Simulation summary

Formula & Space group & Theory & εs \\
\hline
Ba2ZrSnO6 & P4/mmm & DFT (PBEsol) & 30.6 \\